Simulation summary

hexagonal La₂O₃ (#164), substitutional aluminum impurity at the lanthanum site neighboring a substitutional strontium impurity at the lanthanum site (Al(La)–Sr(La)), charge 0, spin 1/2, about C1 symmetry, nucleus: La with 7 O at 2.36 to 2.78 Å, 2.71 Å from the atom with the most spin by HSE06 (remark: a lower, rearranged state exists; the isotropic part lacks core polarization) → A_iso(¹³⁹La) -13.0 MHz, axial component T of the ¹³⁹La A-tensor (A∥ = a_iso + 2T) -1.53 MHz